Computed values

Q: What does r²SCAN give for CaAl2Si6O16 in P1?
A: The mean Bader basin volume (Ca) is 13.4 Å³, the mean Bader basin volume (Al) is 3.5 Å³, the mean Bader basin volume (Si) is 2.8 Å³ and the mean Bader basin volume (O) is 18.6 Å³.